r²SCAN gives monoclinic ordered Ga0.25Sc0.5In0.25N (No. 10) an atomic volume of 11.3 Å^3/atom.
PET-MAD-S 1.6 (machine-learned potential) gives orthorhombic Pt10PbGe (No. 47) (on the lattice of Pt10SnPb) an incompressibility of 176 GPa.
r²SCAN predicts that orthorhombic TaRu3 (No. 25) (on the lattice of CrRu3) has a DOS near E_F (about ±0.2 eV) of 0.923 states/eV per atom and a Fermi-surface average of v_F of 4.155 10⁵ m/s.
HSE06+D3(BJ) gives trigonal La2SiBr2 (No. 164) a theoretical electronic band gap of 0.55 eV.